With DD-RSH-CAM, we obtain for a S_O center in rhombohedral TiBaO3 a minimum S–O interatomic distance in charge state +4 of 1.55 Å, an off-center displacement of S (charge state +4) of 1.42 Å, a minimum S–O interatomic distance in charge state +2 of 1.67 Å, an off-center displacement of S (charge state +2) of 0.25 Å, a minimum S–Ti interatomic distance in charge state 0 of 2.30 Å and an off-center displacement of S (charge state 0) of 0.07 Å.